Simulation summary

When Ni in solid solution in Al [Fm-3m] is calculated with RPBE on r2SCAN geometries (remark: the same calculation in r2SCAN missed its lab check on differences between solutes), the equilibrium Ea for diffusion via vacancies, from the ground-state site is 1.41 eV.